Computed values

| crystal | symmetry | theory | energy of formation [eV/atom] |
|---|---|---|---|
| CdGa2SnP4 | I-4 | r2SCAN | -0.3 |